Computed values

Within hybrid DFT (HSE06), CuCN (R3m) is found to have a computed least direct gap of 4.83 eV, a density of 2.15 g/cm³ and an energy above competing phases of 321 meV/atom. Experimentally, CuCN (phase not stated) has a density of 2.9 g/cm³ (given as specific gravity).
Mn3CdO4 (R-3m) was studied in r2SCAN+U, where its density equals 6.17 g/cm³ and its energy above competing phases equals 12 meV/atom.
Within r2SCAN+rVV10, Mo3Si4O8S6 (P-62m) is found to have a volume of 16 Å³/atom.
Within an independent-particle absorption spectrum (r2SCAN, shifted to HSE06's gap), ZrScNa3Se5 (Cm) (gap: HSE06, wavelength: 589, thickness: 500) is found to have a computed height of the onset of absorption above the band gap of 0.16 eV, a spread of the onset of absorption between polarisations of 0.55 eV, an absorption coefficient at 589 nm of 2.25 per μm, a limiting solar efficiency of a film 500 nm thick of 24.4 %, a refractive index at 589 nm of 2.99 and a birefringence at 589 nm of 0.374.